formula	symmetry	system	functional	remark	defect formation enthalpy with the Fermi energy at midgap [eV]
MgSnSb2	I-42d	Nb on Sn's site, in the growth that favours it most	r²SCAN+rVV10 with HSE06 band edges	-	2.41
Ba₂GeSb₄S₁₀	P4₂/mbc, no. 135	substitutional Eu on the Sb site, 8h position, fractional coordinates 0.04, 0.84, 0, optimal growth conditions for forming this defect	r²SCAN+rVV10 with HSE06 band edges	-	0.16
Ge2S3	Pnma	Br_S defect, 4c site (0.18, 0.25, -0.0), most favorable growth conditions for this defect	r²SCAN+rVV10 with HSE06 band edges	further charges may be stable	0.41
Mg2AsN3	Cmc21	N_i defect, chemical potentials set by the host's decomposition products	r²SCAN with HSE06 band edges	further charges may be stable	4.21
Rb3PdH5	P4/mbm	Rb on Pd's site, in equilibrium with the phases into which the crystal would decompose	r²SCAN with HSE06 band edges	-	1.57
natrotantite (Ta4Na2O11)	-	Ta_i defect, at the chemical potential limit most favorable to the defect	r²SCAN with HSE06 band edges	further charges may be stable	-2.38
3R-MoSeS	R3m	Cr_Mo defect, at the chemical potential limit most favorable to the defect	r²SCAN+rVV10 with HSE06 band edges	-	0.92
AlCd2AgS4	I-42m	F_S defect, at the chemical potential limit most favorable to the defect	r²SCAN with HSE06 band edges	further charges may be stable	1.44
SrC2O2N2	R3c	O vacancy, site 18b at 0.17 0.42 0.54, in equilibrium with the phases into which the crystal would decompose	r²SCAN with HSE06 band edges	further charges may be stable	1.98
Mg3TeO6	R-3	N_O defect, Wyckoff site 18f, x = 0.03, y = 0.19, z = 0.88, optimal growth conditions for forming this defect	r²SCAN with HSE06 band edges	-	4.41
bismoclite (BiOCl)	-	N_O defect, at the chemical potential limit most favorable to the defect	r²SCAN+rVV10 with HSE06 band edges	-	2.20
Pb2B2O5	P1	Bi_Pb defect, under growth conditions most conducive to the defect, on the 1a site at (0.75, 0.49, 0.17)	r²SCAN with HSE06 band edges	further charges may be stable	0.02
velikite (SnHgCu2S4)	-	Sn_Cu defect, at the chemical potential limit most favorable to the defect	r²SCAN with HSE06 band edges	further charges may be stable	1.30
Zn4CdSe4S	Imm2	Al_Zn defect, defect at 4d (0, 0.4, 0.02), synthesis conditions under which it forms most readily	r²SCAN with HSE06 band edges	-	-0.24
TaAlO4	I41md	N_O defect, 8b (0 0.19 0.76), allowed μi giving the lowest defect E_form	r²SCAN with HSE06 band edges	further charges may be stable	2.07
ThSrBr6	Pmma	V_Sr defect, at the chemical potential limit most favorable to the defect	r²SCAN+rVV10 with HSE06 band edges	-	1.43